Computed values

When the (110) facet of CmO$_{2}$ (Fm$\bar{3}$m, #225) (slab thickness = 9.5 Å) is calculated with DFT (PBEsol) (remark: doubtful), the average DOS within approximately ±0.2 eV of the Fermi level is 0.712 states/eV per atom and the near-E$_{F}$ spin polarization is 100 %.
When the (110) facet of AgIn$_{4}$ (I4/mmm, #139) (slab thickness = 7.0 Å) is calculated with SCAN+rVV10 (remark: doubtful), the average DOS within approximately ±0.2 eV of the Fermi level is 0.411 states/eV per atom.
When a (100) film of Tc2P3 (about 10 Å thick, with As for the outermost P) is calculated with HSE12, the average DOS within approximately ±0.2 eV of the Fermi level is 0.279 states/eV per atom.
When the (110) surface of Pt3Zn2 (P4/mmm) (6.0 Å film) is calculated with hybrid DFT (HSE06) (remark: doubtful), the average DOS within approximately ±0.2 eV of the Fermi level is 0.389 states/eV per atom.